First-principles data

We ran r²SCAN+rVV10 on a Si atom (bonded to H and 3 Cl) of gaseous trichlorosilane (SiHCl3) (isolated molecule) and found that its silicon–hydrogen bond length is 1.47 Å and its silicon–chlorine bond length is 2.03 Å. We ran r²SCAN+rVV10 on a Si atom (bonded to 2 H and 2 Cl) of intact adsorbed SiH2Cl2 on Ru(0001) with a quarter monolayer of atomic oxygen adsorbed at hcp hollows in a (2×2) arrangement (coverage 0.99 per nm²) (remark: at best metastable, as a reacted form is lower) and found that its silicon–hydrogen bond length is 1.47 Å, its min. Si-Cl bond distance is 2.04 Å, its max. Si-Cl bond distance is 2.10 Å and its z − z(top heavy atom of the adsorbate-free surface) is 2.3 Å. When a Si atom (in C2H7Si; bonded to H and 2 C, and to O of the surface) of the adsorbed product of the step O-SiMe2(NMe2)* → O-SiHMe2* + MeN=CH2 (earlier: SiMe2(NMe2)2 binds at O-H and loses NMe2 as HNMe2) on α-cristobalite SiO2(101) with 4.9 single silanols per nm² (coverage 0.61 per nm²) is calculated with r²SCAN+rVV10 (remark: the product may have lower forms), the silicon–hydrogen bond length is 1.49 Å, the min. Si-C bond distance is 1.85 Å, the max. Si-C bond distance is 1.87 Å, the bond length between adsorbate Si and surface O is 1.64 Å and the z − z(top heavy atom of the adsorbate-free surface) is 1.6 Å. When a Si atom (in H3NSi3; bonded to H and N, and to 3 Rh of the surface; one of 3 alike) of reacted trisilylamine (split into H3NSi3 (on Rh) and 6 × H (on Rh)) on bare Rh(111) slab (coverage 1.01 per nm²) is calculated with r²SCAN+rVV10 (remark: other products may be lower), the silicon–hydrogen bond length is 1.49 Å, the silicon–nitrogen bond length is 1.81 Å, the shortest Si–Rh bond length to the surface is 2.30 Å, the maximum Si–Rh bond distance to the substrate is 2.61 Å and the z − z(top heavy atom of the adsorbate-free surface) is 1.9 Å. We ran r²SCAN+rVV10 on a surface Si atom (bonded to H and 2 Si, and to O of the adsorbate; 1.4 Å below the adsorbate-free surface's top heavy atom) beside reacted MeSO3H (split into CH4O2S (with no bond to the surface) and O (on Si)) on Si(100)-2×1 surface saturated with H–Si–Si–OH dimers, all oriented the same way within a row (coverage 0.85 per nm²) (remark: other products may be lower) and found that its silicon–hydrogen bond length is 1.48 Å, its smallest bond length d(Si–Si) is 2.35 Å, its longest Si-Si bond distance is 2.36 Å and its interatomic distance of the Si-O bond (substrate to adsorbate) is 1.66 Å. When a Si atom (bonded to 2 H and 2 Cl, and to 3 Mo of the surface) of intact adsorbed SiH2Cl2 on bare Mo(110) slab (coverage 0.89 per nm²) is calculated with r²SCAN+rVV10 (remark: at best metastable, as a reacted form is lower), the silicon–hydrogen bond length is 1.72 Å, the min. Si-Cl bond distance is 2.06 Å, the max. Si-Cl bond distance is 2.26 Å, the shortest Si–Mo bond length to the surface is 2.49 Å, the maximum Si–Mo bond distance to the substrate is 2.86 Å and the z − z(top heavy atom of the adsorbate-free surface) is 2.0 Å. When a Si atom (in Cl2HSi; bonded to H and 2 Cl, and to O of the surface) of reacted SiHCl3 (split into Cl2H2OSi (with OH from the slab, with no bond to the surface) and Cl (on Al)) on a-Al<sub>2</sub>O<sub>3</sub> functionalized with OH at 7.2 groups/nm² (coverage 0.90 per nm²) is calculated with r²SCAN+rVV10 (remark: one small patch, and a learned potential made the glass; the surface is metastable, as it has a lower form; other products may be lower), the silicon–hydrogen bond length is 1.46 Å, the min. Si-Cl bond distance is 2.03 Å, the max. Si-Cl bond distance is 2.08 Å, the bond length between adsorbate Si and surface O is 1.63 Å and the z − z(top heavy atom of the adsorbate-free surface) is 0.4 Å. When a surface Si atom (bonded to H and 3 Ge; level with the surface's top heavy atom) of Si<sub>0.5</sub>Ge<sub>0.5</sub>(100)-(2×1) slab whose dimer atoms each carry one H is calculated with r²SCAN+rVV10 (remark: one random arrangement of the alloy), the silicon–hydrogen bond length is 1.49 Å, the min. Si-Ge bond distance is 2.38 Å and the max. Si-Ge bond distance is 2.44 Å. When a surface Si atom (bonded to H, 4 Ni and Si; 0.1 Å above the adsorbate-free surface's top heavy atom) beside reacted SiH3 (split into SiH2 (on Ni and Si) and H (on Si)) on bare NiSi(010), in the setting Pnma, whose b is the shortest axis (coverage 0.89 per nm²) is calculated with r²SCAN+rVV10 (remark: the thin slab distorts; the surface is metastable, as it has a lower form; other products may be lower), the silicon–hydrogen bond length is 1.50 Å, the min. Si-Ni bond distance is 2.27 Å, the max. Si-Ni bond distance is 2.36 Å and the Si–Si bond length is 2.59 Å. When the complex formed by hydrogen in an interstitial position and silicon incorporated on the hafnium sublattice in orthorhombic hafnium oxide (HfO<sub>2</sub>) [Pca2<sub>1</sub>] (charge -1, C1 symmetry) is calculated with PBEsol at r²SCAN's lattice, the Si–H bond length at the defect is 1.421 Å. We ran r²SCAN+rVV10 on a Si atom (bonded to H and N, and to 2 Ni of the surface) of intact adsorbed SiH3(NiPr2) on pristine NiAl (110) facet (coverage 1.08 per nm²) (remark: partly dissociated, with a bond stretched by over 18%) and found that its silicon–hydrogen bond length is 1.50 Å, its silicon–nitrogen bond length is 1.75 Å, its shortest Si–Ni bond length to the surface is 2.28 Å, its maximum Si–Ni bond distance to the substrate is 2.32 Å and its z − z(top heavy atom of the adsorbate-free surface) is 1.9 Å. We ran r²SCAN+rVV10 on a Si atom (bonded to H and 3 Cl) of intact adsorbed SiHCl3 on clean C54-TiSi<sub>2</sub>(001) (coverage 0.64 per nm²) (remark: the thin slab distorts; the surface is metastable, as it has a lower form; at best metastable, as a reacted form is lower) and found that its silicon–hydrogen bond length is 1.46 Å, its min. Si-Cl bond distance is 2.03 Å, its max. Si-Cl bond distance is 2.07 Å and its z − z(top heavy atom of the adsorbate-free surface) is 3.2 Å.